Ba4Eu4Zn3PtO15 (#186) was studied in r2SCAN, where its modulus of the Eu atomic spin moment with SO coupling equals 5.99 μB and its total spin magnetic moment with spin-orbit coupling equals 23.96 μB per formula unit.
Rb2NiS2 (Immm) was studied in r²SCAN+rVV10, where its average net Bader charge per Rb atom equals 0.77 e, its average net Bader charge per Ni atom equals 0.45 e and its average net Bader charge per S atom equals -1.00 e.